First-principles data

crystal, symmetry, system, method, result
InAlN2, P3m1, +1% biaxial strain in the (10-10) plane, DFT-PBEsol, "E_strained − E_unstrained 2.470 meV per atom; average in-plane normal stress (+ tensile, − compressive) 3.090 GPa"
germania (GeO2), C2221, +1% biaxial strain in the (001) plane, DFT-PBEsol, "E_strained − E_unstrained 0.275 meV per atom; average in-plane normal stress (+ tensile, − compressive) 0.600 GPa"
wurtzite gallium phosphide, -, "+2% biaxial strain in the (10-10) plane, other dimensions held", CHGNet 0.3.0 (machine-learned potential), "E_strained − E_unstrained 9.115 meV per atom; average in-plane normal stress (+ tensile, − compressive) 3.115 GPa"
alpha-silicon nitride, -, -0.5% uniaxial strain along [11-20], PET-OMAD-S (machine-learned potential), E_strained − E_unstrained 0.248 meV per atom; axial stress under uniaxial loading (tensile positive) -1.560 GPa
SnSb2Te4, -, "sheet, +1% biaxial strain in its plane", DFT-PBEsol, E_strained − E_unstrained 1.158 meV per atom; mean in-plane stress (σ_xx + σ_yy)/2 (negative in compression) 1.014 N/m
löllingite-type ruthenium diarsenide, -, +1.6% biaxial strain in the (001) plane, DFT-PBEsol, "E_strained − E_unstrained 10.69 meV per atom; average in-plane normal stress (+ tensile, − compressive) 6.487 GPa"
Ti4TaGa4Al, C2/m, -2% uniaxial strain along [001], SevenNet-l3i5 (machine-learned potential), E_strained − E_unstrained 1.341 meV per atom; axial stress under uniaxial loading (tensile positive) -1.375 GPa
Mg2GeO4, P-3m1, +1.6% uniaxial strain along [11-20], rigid-ion Morse (force field), E_strained − E_unstrained 0.784 meV per atom; axial stress under uniaxial loading (tensile positive) 1.361 GPa